Simulation summary

| Compound | Symmetry | System | Method | Lowest optical phonon frequency at Γ (imaginary shown as negative) [cm^-1] |
|---|---|---|---|---|
| BaSiN₂ | I-42d | +2.4% biaxial strain in (110), no Poisson relaxation | PET-OMat-S (machine-learned potential) | 87.90 |